Q: What does rVV10 give for HfZrBr8 (space group P2) (remark: doubtful)?
A: The direction-averaged hole mass m<sub>h</sub> (harmonic mean) is 1.096 m₀.

Task: estimate the r2SCAN+SOC result for MnAu<sub>4</sub> (space group I4/m, No. 87).
Answer: N(E) within ~0.2 eV of E<sub>F</sub> 0.290 states/eV per atom, highest spin magnetic moment among all atomic sites 4.212 μB and maximum on-site orbital magnetic moment (absolute value) 0.008 μB
As measured, it has an ordered moment of 4.15 μB (for Mn, ordered alloy).

Task: estimate the MS-PBEl result for Ba<sub>2</sub>PdAuP<sub>2</sub> (space group P-6m2, No. 187).
Answer: E<sub>f</sub> -0.95 eV/atom

Task: estimate the PBEsol+U result for Sr<sub>3</sub>Ti<sub>2</sub>SnO<sub>9</sub> (space group P-3m1, No. 164).
Answer: average high-frequency dielectric constant 5.142, long-wavelength index of refraction (isotropic average) 2.268 and birefringence n<sub>∥</sub> − n<sub>⊥</sub> relative to the optic axis -0.017